r2SCAN run on Fe5Pt4 in I4/mmm, No. 139 finished: interband contribution to ε_2 at 0.5 eV = 82, interband contribution to ε_2 at 0.75 eV = 38, interband contribution to ε_2 at 1 eV = 31, interband contribution to ε_2 at 1.25 eV = 30, interband contribution to ε_2 at 1.5 eV = 25, interband contribution to ε_2 at 2 eV = 27